At the DFT (r2SCAN) level, the point defect Nb(Li) in LiNbO3-type LiTaO₃ (remark: the spin is unsure) shows a no. of unpaired e⁻ (charge +4) of 0.0, a no. of unpaired e⁻ (charge +3) of 1, a no. of unpaired e⁻ (charge -1) of 1, a no. of unpaired e⁻ (charge -2) of 0.0, an on-site magnetic moment of Nb in the +3 charge state, integrated over the PAW sphere of 0.67 μB and an on-site magnetic moment of Nb in the -1 charge state, integrated over the PAW sphere of 0.57 μB.